DFT results

Q: What does r2SCAN meta-GGA give for C15 Os₂Th?
A: The bulk modulus K is 224 GPa.